Simulation summary

r2SCAN ΔSCF gives an In atom (with a share of the trapped electrons; neighbours O at 2.16, 2.18, 2.20 and 2.29 Å; nearest metal Ga at 2.64 Å; 2.96 Å from the defect) at interstitial H (charge -1; as a hydroxyl; nearest metals Zn at 2.7 Å, In at 2.8 Å, Ga at 2.8 Å, In at 3.0 Å and Zn at 3.1 Å) in a-InGaZnO$_{4}$ at a low density of 5.24 g/cm³ (remark: not checked against measurements; a learned potential made the glass; metals trap two of the electrons, and in HSE06 such forms are almost never as stable as charge +1; includes a lasting rearrangement of the glass; without the cell's charged background, about 0.2 eV higher per unit of positive charge) an E$_{B}$(In 3d) − ⟨E$_{B}$(In 3d, defect-free film)⟩ of -0.62 eV.